HgCd<sub>2</sub>MgS<sub>4</sub> [P1, #1], P1-ordered, unlike-pair fraction 56%; MACE-MPA-0 (machine-learned potential); formation energy per atom -0.7 eV per atom